DFT results

formula & space group & system & functional & result \\
\hline
BaZn$_2$P$_2$ & P-3m1 & - & BEEF-vdW & incompressibility 57 GPa \\
SrNi3O4 & Pm-3n & - & rigid-ion Morse (force field) & min. optical phonon freq. at Γ (imag. as negative) 101.6 cm⁻¹ \\
Heusler MnPd$_2$In & - & +3% (001) biaxial strain, out-of-plane dimension fixed & LDA & orbital part of the moment on the most strongly magnetic element 0.023 μ_B; strain energy E$_s$ 25.41 meV per atom; ⟨σ$_∥$⟩ (tension positive) 8.677 GPa \\
ordered ScTe$_{0.5}$S$_{0.5}$ & P4/mmm & - & LDA & volume 20.3 Å3/atom \\